Computed values

Q: What does LAK give for PtPd$_{2}$NiSi$_{4}$ (space group Pm, #6)?
A: The DOS within ~0.2 eV of E$_{F}$ is 0.257 states/eV per atom.